We ran HISS on interstitial H near the interface of amorphous Al2O3 on amorphous InGaZn4O7 (2.2 Å into the amorphous InGaZn4O7 from interface 1, bonded to 1 O at charge +1, bonded to 2 Ga at charge -1) (remark: one site in one model; shallow levels aren't counted) and found that its equilibrium charge state over the entire bandgap of amorphous InGaZn₄O₇ is 1 e. When interstitial hydrogen near the interface between amorphous HfO₂ and the underlying amorphous InGaZn₄O₇ (6.4 Å into the amorphous InGaZn4O7 from interface 2, bonded to 1 O at charge +1, bonded to 1 Ga at charge -1) is calculated with HISS (remark: one site in one model; shallow levels aren't counted), the equilibrium charge state over the entire bandgap of amorphous InGaZn₄O₇ is 1 e.